| Crystal | Case | Functional | Remark | Result |
|---|---|---|---|---|
| excess carbon atom in a-Ta2N | in one cell, at the highest saddle of the easiest endless path, with nearby atoms Ta 1.99, Ta 2.12, Ta 2.21, Ta 2.30, Ta 2.31 Å away, without zero-point energy | RPBE on rescaled r2SCAN geometries | not checked against measurements; for H in metallic glasses such barriers are mostly above the measured ones; a learned potential made the glass | activation energy of permeation (per atom, from diamond) 1.09 eV; activation energy of diffusion 2.08 eV |
| excess hydrogen atom in a-MoN | in one cell, at the highest saddle of the easiest endless path, with nearby atoms N 1.39, Mo 1.91, Mo 1.91 Å away, without zero-point energy | PBEsol on rescaled r2SCAN geometries | not checked against measurements; an unconverged hop may be higher; for H in metallic glasses such barriers are mostly above the measured ones; a learned potential made the glass | activation energy of permeation (per atom, from H2 gas) 0.61 eV; activation energy of diffusion 1.21 eV |
| excess oxygen atom in a-Ru37Ta37N26 | in one cell, at the highest saddle of the easiest endless path, with nearby atoms Ru 2.01, Ta 2.01, Ta 2.02 Å away, without zero-point energy | PBEsol on rescaled r2SCAN geometries | not checked against measurements; for H in metallic glasses such barriers are mostly above the measured ones; a learned potential made the glass | activation energy of permeation (per atom, from triplet O2 gas) -0.72 eV; activation energy of diffusion 2.93 eV |
| an extra H atom in amorphous Pd78Cu6Si16 | in one cell, at the highest saddle of the easiest endless path, with nearby atoms Pd 1.66, Pd 1.72, Pd 1.74 Å away, without zero-point energy | PBEsol on rescaled r2SCAN geometries | the same calculation in r2SCAN missed its lab check on diffusion barriers; for H in metallic glasses such barriers are mostly above the measured ones; a learned potential made the glass | activation energy of permeation (per atom, from H2 gas) -0.05 eV; activation energy of diffusion 0.41 eV |